Task: estimate the DFT (r2SCAN) result for tetragonal Ca2Pd3ZnSi4 in P-4m2.
Answer: average Bader charge of Ca 1.41 e, average Bader charge of Pd -1.15 e, average Bader charge of Zn 0.08 e and average Bader charge of Si 0.14 e